DFT results

At the PET-MAD-S 1.6 (machine-learned potential) level, Hg$_{7}$Se$_{5}$Te$_{2}$ [R$\bar{3}$m] shows a ΔH$_{f}$ of -0.09 eV per atom.
According to DFT-PBEsol, ScHf$_{2}$N [Cmmm] (on the lattice of ScTi2N) has a density of states within about 0.2 eV of the Fermi energy of 0.644 states/eV per atom, an average v$_{F}$ of 3.963 10⁵ m/s, a direction-averaged Drude plasma frequency of 5.051 eV and a product of resistivity and electron mean free path, averaged over directions of 9.752 10⁻¹⁶ Ω m².
According to DFT-r2SCAN, SrCaAuSb [F$\bar{4}$3m] has a K$_{0}$ of 45 GPa.
At the MACE-MPA-0 (machine-learned potential) level, Cd2Zn2SeTe3 [P-4m2] shows a polycrystalline shear modulus in the Voigt-Reuss-Hill approximation of 16.07 GPa, a Young's modulus E in the Hill approximation of 42.77 GPa, a second-order elastic constant C$_{11}$ of 68.13 GPa, a second-order elastic constant C$_{12}$ of 20.69 GPa, a second-order elastic constant C$_{13}$ of 36.19 GPa and a second-order elastic constant C$_{33}$ of 57.56 GPa.